DFT results

Calculations on SiH2Cl2(a) → SiHCl2(a) + H(a) on Si-terminated NbSi2(10-12) predosed to a coverage of 6.5 Br atoms/nm² (surface cell area 1.53 nm²) with harmonic transition-state theory on RPBE//rev-vdW-DF2 (remark: the surface itself rearranges; the layer rearranges into a higher form than its reference, and a lower one may exist) yield a log10 of the backward rate constant in s⁻¹ (300 °C, per site at unit coverages) of 6.5 and a log10 of the reaction probability per collision from the gas (300 °C, if the layer doesn't block it) of -23.4. With harmonic transition-state theory on RPBE//rev-vdW-DF2, we obtain for the reaction SiH3SiH2* → SiH3* + SiH2* on Si-terminated Mo3Si(110) precovered with 5.9 O per nm² (1.35 nm² cell) (remark: the layer rearranges into a higher form than its reference, and a lower one may exist) a log10 of the backward rate constant in s⁻¹ (300 °C, per site at unit coverages) of 6.7. With harmonic transition-state theory on optB88-vdW//rev-vdW-DF2, we obtain for SiH3Cl* → SiH2Cl* + H* on Ni/Si-terminated NiSi(111) with 1.9 Cp/nm² preadsorbed (surface cell area 1.54 nm²) (remark: the same calculation in rev-vdW-DF2 missed its lab check on clean surfaces' barriers; the surface itself rearranges) a log10 of the backward rate constant in s⁻¹ (300 °C, per site at unit coverages) of -1.8 and a log10 of the reaction probability per collision from the gas (300 °C, if the layer doesn't block it) of -2.0. Calculations on the HCOOH* → HCOO* + H* step on an Ru(0001) slab with 3.1 Me-amd per nm² already adsorbed (1.59 nm² cell, Me-amd: N,N'-dimethylacetamidinate) with harmonic transition-state theory on RPBE//rev-vdW-DF2 yield a log10 of the backward rate constant in s⁻¹ (300 °C, per site at unit coverages) of 7.1.